Calculated properties

## GaAlO3 [R32]
LDA results
E_form: -2.86 eV/atom

## defect stannite HgIn₂Te₄
r²SCAN results
E_form: -0.41 eV/atom

## PdTaNbS6 [Cm]
GGA-PBEsol results
remark: doubtful: it includes the strain energy of another functional's geometry
E_form: -0.94 eV/atom

## GaTeCl [Pnnm, No. 58], two-dimensional crystal, 1 monolayer
PBE+D3(BJ) results
E_form: -0.67 eV/atom

## ordered NiGe₀.₅Si₀.₅ [Pmc2₁, No. 26]
GGA-PBEsol results
remark: doubtful: it includes the strain energy of another functional's geometry
E_form: -0.46 eV/atom

## ZrVS₈ [P422, No. 89]
TPSS results
remark: doubtful: it includes the strain energy of another functional's geometry
E_form: -0.62 eV/atom

## Mg5CdSSe2Te3 [Cm]
PET-OMAD-S (machine-learned potential) results
E_form: -0.91 eV/atom

## Ti2IrNiGe2 [Pmn21]
GGA-PBEsol results
remark: doubtful: it includes the strain energy of another functional's geometry
E_form: -0.67 eV/atom

## InGa2PAs2 [Imm2]
GGA-PBE results
E_form: -0.32 eV/atom

## WMoS₃Se [Pm, No. 6]
vdW-DF-cx results
remark: doubtful: it includes the strain energy of another functional's geometry
E_form: -0.96 eV/atom

## Ge₃CSi₁₂ [Pm, No. 6]
PET-OMAD-S (machine-learned potential) results
E_form: 0.10 eV/atom

## GeSiCSn [P3m1]
PET-OMat-S (machine-learned potential) results
E_form: 0.38 eV/atom

## CdZn₃S₂Se₂ [P3m1, No. 156]
r²SCAN results
remark: doubtful: it includes the strain energy of another functional's geometry
E_form: -0.84 eV/atom

## CoNiCu [Imm2, No. 44]
PET-OMat-S (machine-learned potential) results
E_form: 0.09 eV/atom

## Ge₃N₂O₃ [Cmcm, No. 63]
GGA-PBEsol results
E_form: -0.90 eV/atom

## CsNbWO₆ [Imma, No. 74]
r²SCAN results
E_form: -2.64 eV/atom